Computed values

Calculations on Y<sub>4</sub>BCl<sub>5</sub> (C2/m) with r2SCAN+rVV10 yield a real part of the dielectric function at 633 nm of 5.9 and an imaginary part of the dielectric function at 633 nm of 6.0. With r2SCAN+rVV10, we obtain for B2 ThSb a real part of the dielectric function at 633 nm of 16 and an imaginary part of the dielectric function at 633 nm of 17. Calculations on Cr<sub>2</sub>FeB<sub>2</sub> (Immm) with r2SCAN meta-GGA yield a real part of the dielectric function at 633 nm of 6.1 and an imaginary part of the dielectric function at 633 nm of 27. Calculations on La<sub>2</sub>Cu<sub>3</sub>InSn<sub>4</sub> (P-4m2) with r2SCAN meta-GGA yield a real part of the dielectric function at 633 nm of 2.1 and an imaginary part of the dielectric function at 633 nm of 24. With r2SCAN meta-GGA, we obtain for SrNiCuIn (R3m) a real part of the dielectric function at 633 nm of -4.4 and an imaginary part of the dielectric function at 633 nm of 9.3. Calculations on Ca<sub>2</sub>IrInC (P4/mmm) with r2SCAN meta-GGA yield a real part of the dielectric function at 633 nm of -1.3 and an imaginary part of the dielectric function at 633 nm of 16. Calculations on Fe<sub>2</sub>MnGa (Immm) with r2SCAN meta-GGA yield a real part of the dielectric function at 633 nm of -3.4 and an imaginary part of the dielectric function at 633 nm of 15. Calculations on Mn5C2 (C2/c) with r2SCAN meta-GGA yield a real part of the dielectric function at 633 nm of 2.8 and an imaginary part of the dielectric function at 633 nm of 22. Calculations on BaSrNiO<sub>4</sub> (I4mm) with r2SCAN+U yield a real part of the dielectric function at 633 nm of 2.5 and an imaginary part of the dielectric function at 633 nm of 3.6. Calculations on Ca3Ir2Cu2Si4 (Immm) with r2SCAN meta-GGA yield a real part of the dielectric function at 633 nm of 0.87 and an imaginary part of the dielectric function at 633 nm of 14. Calculations on V<sub>5</sub>Mo<sub>2</sub> (C2/m) with r2SCAN meta-GGA yield a real part of the dielectric function at 633 nm of -1.6 and an imaginary part of the dielectric function at 633 nm of 29. Calculations on ZrCuAl (Imma) with r2SCAN meta-GGA yield a real part of the dielectric function at 633 nm of -4.3 and an imaginary part of the dielectric function at 633 nm of 18.